Computed values

formula; symmetry; theory; heat of formation [eV atom⁻¹]
CsDy2Ag3Te5; Cmcm; r2SCAN+rVV10; -1.0
C13H23BN2; P2_1; r2SCAN+rVV10; -0.1
CuZnGa4; I4/mcm; r2SCAN; 0.0
ordered Cs0.5Rb0.5CaBi; P4mm; r2SCAN+rVV10; -0.9
MgHfAu2; P4/mmm; r2SCAN; -0.5
AgSbTe; C2/m; r2SCAN+rVV10; 0.0
half-Heusler LiGaSi; -; r2SCAN; -0.2
LaSnGe; Cmcm; r2SCAN; -0.7
K2HgGeCl6; R3; r2SCAN+rVV10; -1.4
C20H13ClO3; P-1; r2SCAN+rVV10; -0.1
Sc2AsSe; P4/mmm; r2SCAN; -1.8
Ca2AgAu; P21/m; r2SCAN; -0.6
Ba3Pd2Ga3; Cmcm; r2SCAN; -0.6
WNi2RhPt2; Pmc2_1; r2SCAN; -0.1
NASICON LiTi2(PO4)3; -; r2SCAN; -2.8
Ag2HgRhF8; P2/m; r2SCAN; -1.5
PdTaF6; I4/mmm; r2SCAN; -2.8
Tl2CuSnBr5; Cmc2_1; r2SCAN+rVV10; -0.8
VOF2; P1; r2SCAN+U; -2.9
ordered CoGa0.8Al0.2; P4/mmm; r2SCAN; -0.3
CaRuP; P4/nmm; r2SCAN; -0.9
Cs2NaHgF6; Fm-3m; r2SCAN; -2.4
V2Ni9Zn; P4/mmm; r2SCAN; -0.2
Ca2InO3F; P4/nmm; r2SCAN; -2.8
Y4Cu3O4S4; I-42m; r2SCAN; -2.4
Er2Fe2Si2C; C2/m; r2SCAN; -0.6
PbHgNpBr6; P-31c; r2SCAN+rVV10; -1.2
CeZnAsO; P4/nmm; r2SCAN; -2.0
LaPdAl5; P4/mmm; r2SCAN; -0.5
NiRh2Cu; Pmm2; r2SCAN; 0.1
C3H8ClNO2; P212121; r2SCAN+rVV10; -0.6
Cs5BaTaP4; Cc; r2SCAN+rVV10; -0.8